| crystal | space group | case | theory | remark | result |
|---|---|---|---|---|---|
| bare TiN(100) | - | W atom (in F4W; bonded to 4 F, and to N and 2 Ti of the surface) of the adsorbed product of the step WF5* → WF4* + F* (earlier: WF6 dissociates at its bond to F), coverage 0.86 per nm² | r2SCAN on r2SCAN+rVV10 geometries | the product may have lower forms | initial-state Bader charge of W (no core hole) 1.82 e; QTAIM charge of W in the presence of the core hole, including the hole's charge 1.50 e; change in adsorbate Bader electron population from the ground state to the core-hole state (overestimates electron transfer) 1.22 |
| zinc oxide | - | Pt(Zn) center, M_tot = 1 μ_B at q = +1, M_tot = 0 μ_B at q = 0 | HSE06 | the spin is unsure | mass-weighted lattice relaxation ΔQ between the +1 and 0 charge states 3.48 amu^½ Å; largest atomic displacement between the +1 and 0 charge states 0.33 Å |
| diamond (111) face with all other surface sites capped by H atoms | - | reaction H(g) + SiH3* → SiH2* + H2(g) (abstraction by a radical) at a surface C atom, H on an adjacent C, 0.88 nm² surface cell | rev-vdW-DF2//r2SCAN+rVV10 | not checked against measurements | energy of adsorption before reaction, with negative values for bound states -0.13 eV; reaction energy from separated reactants to separated products -0.91 eV; reaction energy to the adsorbed product state, referenced to the separated reactants, before desorption -0.96 eV; product desorption energy 0.05 eV |
| interstitial H in amorphous InGaZnO4 of low density (5.24 g/cm³) | - | 168-atom sample no. 1 | r2SCAN + transition-state theory | a learned potential made the glass; not checked against measurements | H/D diffusivity ratio, DH/DD, at 100 °C 4.1; H/D diffusivity ratio, DH/DD, at 200 °C 2.8; H/D diffusivity ratio, DH/DD, at 300 °C 2.2; H/D diffusivity ratio, DH/DD, at 400 °C 1.9 |
| a-InGaO (In:Ga = 1:5) | - | Ga atom (bonded to 5 O; 3.28 Å from the defect) at an O vacancy with one H 2.8 Å away (charge -1; as H on metal; the missing O was bonded to 3 Ga; the metals nearest to the vacant site are Ga at 1.5 Å, Ga at 1.7 Å, Ga at 2.2 Å, Ga at 3.2 Å and Ga at 3.3 Å) | LAK on r2SCAN geometries | such values missed their lab check; a learned potential made the glass; metals trap two of the electrons, and in HSE06 such forms are almost never as stable as charge +1 | quadrupole interaction constant C_Q of the ⁷¹Ga nucleus -15.8 MHz |
| a-InGaO (In:Ga = 3:1) | - | O atom (bonded to 4 In; 3.18 Å from the defect) at an O vacancy holding one H (charge +1; as H on metal; the missing O was bonded to 3 In; nearest metals In at 2.2 Å, In at 2.5 Å, In at 2.6 Å, In at 2.8 Å and Ga at 3.0 Å) | r2SCAN | such values missed their lab check; a learned potential made the glass | oxygen-17 quadrupolar coupling C_Q 3.94 MHz; asymmetry parameter of the nuclear quadrupole interaction 0.41 |
| aqueous oxidation of the Si-H bond of SiH2(CH3)-H (a cluster model of hydrogen-rich SiC or SiCO) by peracetic acid | - | 1 M etchant, +3 explicit H2O, multi-step oxidation | DLPNO-CCSD(T)/CBS//B3LYP-D4 plus ωB97M-V/SMD solvation | this method missed its lab check | ΔG of the reactant complex vs. separated reactants (25 °C) 23.6 kJ/mol; Gibbs energy of activation Δ‡G for TS1 measured from the isolated reactants (formation of the Si-O bond, 25 °C) 134.2 kJ/mol; G(adduct intermediate) − G(separated reactants) at 25 °C 124.4 kJ/mol; ΔG(TS2) vs. separated reactants (O–H formation, Si–H and O–O scission, H transfer, 25 °C) 144.3 kJ/mol; Gibbs free energy of the product complex relative to the separated reactants at 25 °C -416.6 kJ/mol |
| iridium oxide | #136 | Ti solute, Δμi ≤ 0 and vacancy E_f ≥ 0 as the only bounds on the rich limits, no limits from other compounds | optB86b-vdW on r2SCAN geometries | the same calculation in r2SCAN missed its lab check; this route is in doubt | equilibrium activation energy for diffusion by the Ir vacancy mechanism, relative to its most stable site (Ir-rich limit) 7.53 eV; equilibrium Ea for Ir-vacancy-assisted diffusion from the ground-state site, O-rich 4.69 eV |
| bare Ta(110) | - | ordered monolayer of the carboxylic acid C13H10O2 (R-COOH → RCOO* + ½ H2, R = biphenyl-4-yl) | rev-vdW-DF2 | this kind of calculation missed its lab check; at one density or more, a carboxylate has bent over, and binds through its carbon too | packing density with the lowest energy per molecule among 3.72, 4.35 and 5.21 3.72 molecules/nm² |
| m-hafnium oxide | - | Ca(Hf)–Ta(Hf) center, charge-state-specific ground-state geometry | HSE06 | the pair may not be bound; the supercell may bias an open shell's anisotropy; not checked against measurements | linear strain dependence of the formation energy under in-plane biaxial tension on (001), defect charge -3, Fermi level pinned at the valence band edge -259 meV/%; formation energy change per unit tensile strain under [100] uniaxial stress, q = -3, EF at the valence band maximum -176 meV/% |
| (chd)Ir* + O* -> Ir* + cyclo[CH(O)CHCH2CH2CHCH]* on iridium(100) | - | chd: 1,3-cyclohexadiene | r2SCAN+rVV10//rev-vdW-DF2 | this method puts whole depositions too far uphill | reaction energy relative to isolated adsorbed species, without coadsorbate interactions 0.28 eV |
| gaseous YEt2(NH2) | - | name: amidodiethylyttrium | ωB97X-D3(BJ) | - | zero-point energy EZP 4.065 eV |
| reaction Hf(N(CH3)2)3Cp(g) + 13/2 SiH2I2(g) → HfSi(s) + SiI4(g) + 4 C2H4(g) + 9/2 SiI2(g) + 3 HCN(g) + 17/2 H2(g) | - | - | RPBE//rev-vdW-DF2 | this method missed its lab check, putting depositions too far uphill | reaction energy (electronic) 11.86 eV; Gibbs reaction energy at 200 °C, all gases at 1 bar each 1.63 eV; Gibbs reaction energy at 300 °C, all gases at 1 bar each -0.24 eV; Gibbs reaction energy at 400 °C, all gases at 1 bar each -2.10 eV |
| a single W adatom on Ru(0001) with Au in a quarter of its top layer | - | - | transition-state theory on PBEsol with r2SCAN+rVV10's prefactor | not checked against measurements; the added element's arrangement is assumed; the prefactor is assumed, and may be tenfold off | exchange rate per path with a surface atom at 25 °C 2.2e-29 s⁻¹; exchange rate per path with a surface atom at 100 °C 3.8e-21 s⁻¹; exchange rate per path with a surface atom at 250 °C 9.7e-12 s⁻¹; exchange rate per path with a surface atom at 400 °C 1.6e-06 s⁻¹ |
| SiO2 on pseudomorphic Si0.75Ge0.25(001) with the in-plane lattice constant of Si | - | Si dangling bond (backed by two Si and one Ge, a model of the Pb1 centre) near the interface, 1.0 Å into the Si0.75Ge0.25 from interface 1, total charge 0, reaction: Si-H + NH3 → Si-NH2 + H2 | r2SCAN + transition-state theory with a kT/h prefactor | one path at one site in one model; the bonds that change differ from those named; an end point may not be fully relaxed; not checked against measurements | order of magnitude, log10(k/s⁻¹), of the forward rate with zero-point vibrational energy correction at 125 °C -10.6; order of magnitude, log10(k/s⁻¹), of the forward rate with zero-point vibrational energy correction at 400 °C -0.7; log10 of the backward rate constant in s⁻¹, including ZPE correction, at 125 °C -10.5; log10 of the backward rate constant in s⁻¹, including ZPE correction, at 400 °C -0.7 |
| Ta(CH3O)5(NH2)* dissociation to Ta(CH3O)5(NH)* + H* over ε-TaN(10-11) with N termination | - | - | harmonic transition-state theory on rev-vdW-DF2 | this method missed its lab check on barriers | log10(k1/s⁻¹), forward step, T = 200 °C 1.6; log10(k1/s⁻¹), forward step, T = 300 °C 3.6; log10(k1/s⁻¹), forward step, T = 400 °C 5.0; log10 of the reverse rate constant in s⁻¹ at 300 °C, per site at unit coverages -13.9 |
| a shorted capacitor of polar (Pca21) Hf0.5Zr0.5O2 (001) between Ta-ended TaN(111) electrodes | - | 8 cation planes thick, ordered alloy, rock-salt TaN strained to fit the film, abrupt single-domain model, polarization counted from cubic fluorite, polarized from bottom to top, with one O moved from the film's outermost layer into the electrode at the top interface, one per 79 Å², neutral cell | r2SCAN+rVV10 | not checked against measurements; an electrode reconstructed; the defect may be spread over several sites | minimum vacancy–zirconium separation after structural relaxation 1.80 Å; minimum vacancy–nitrogen separation after structural relaxation 2.73 Å; minimum vacancy–hafnium separation after structural relaxation 2.23 Å |
| Al(C2H5)3(ads) → Al(C2H5)2(ads) + C2H5(ads) on RuAl(100) (Al termination, Cl precoverage 5.6 nm⁻²) | - | supercell area of 1.07 nm² | optB88-vdW//rev-vdW-DF2 | the same calculation in rev-vdW-DF2 missed its lab check on clean surfaces' barriers; the search may have missed a lower arrangement of the layer | reaction barrier measured from the adsorbed reactant 0.26 eV |
| cubic indium oxide | - | Zr(In)–O(i) center, charge-state-specific ground-state geometry | r2SCAN | not checked against measurements | relaxation volume for q = +1, EF at the VBM 7.3 Å3; relaxation volume in charge state +1 with the Fermi level at the conduction band minimum 12.7 Å3; min. slope of formation energy vs. (001) biaxial tensile strain across orientational variants of the defect, q = +1, EF = VBM -98 meV/%; maximum dE_f/dε over defect orientations for biaxial tensile strain in the (001) plane, q = +1, EF at the VBM -47 meV/%; minimum ∂E_form/∂ε over orientations, uniaxial tension along [110] with lateral relaxation, charge state +1, Fermi level at Ev -56 meV/%; upper limit over orientations of the formation energy vs. tensile strain slope, uniaxial stress along [110], charge +1, Fermi energy at the valence band edge -7 meV/% |
| gas-phase ligand exchange In(CH3)3 + Al(N(CH3)2)3 → In(N(CH3)2)(CH3)2 + Al(N(CH3)2)2(CH3) | - | - | collision-limit rate theory on r2SCAN-D4//ωB97X-D3(BJ) | not checked against measurements; no saddle was found, and the real rate may be far lower; the pair may be trapped as a complex | upper bound on log10 k_HPL at 100 °C (k in cm³/molecule/s) -13.8; upper bound on log10 k_HPL at 200 °C (k in cm³/molecule/s) -12.7; upper bound on log10 k_HPL at 300 °C (k in cm³/molecule/s) -12.1; upper bound on log10 k_HPL at 400 °C (k in cm³/molecule/s) -11.6 |
| α-Al2O3 | R-3c | N on O's site next to interstitial Cu, charge +2, spin 1, about C1 symmetry | DD-PBE0 on HSE06 geometries | - | N↑ − N↓ summed over all Al atoms 0.01 electrons; N↑ − N↓ summed over all Cu atoms 0.93 electrons; N↑ − N↓ summed over all N atoms 0.47 electrons; N↑ − N↓ summed over all O atoms 0.60 electrons |
| an extra Sr atom in porous organosilicate glass (SiCOH) with two methyl groups to three Si | - | Fermi level at mid-gap | r2SCAN | not checked against measurements; the glass is a bond-switching model | stable charge state q 2 e |
| zircon (ZrSiO4) | - | V(Si) center, charge 0, spin 1, about C1 symmetry, nucleus: Zr with 8 O at 2.03 to 2.46 Å, 3.39 Å from the atom with the most spin | PBEsol on HSE06 geometries | a lower, rearranged state exists; the state is in doubt; the isotropic part lacks core polarization | axial hyperfine parameter b of ⁹¹Zr (defined by A∥ = a + 2b) -1.69 MHz |
| β-Si3N4(0001) with surface densities of 6.0 nm⁻² for NH2 and 6.0 nm⁻² for NH | - | band of the bend of NH bonded to two Si (the highest in wavenumber of 3 such; one mode per cell) at the reacting site after the step N-HfCl3* + NH3 → N-HfCl2(NH2)* + HCl (earlier: HfCl4 binds at N-H and loses Cl as HCl), 1.5 nm² surface cell | PBEsol | such values missed their lab check in r2SCAN+rVV10; the product may have lower forms | harmonic frequency 1267 cm^-1 |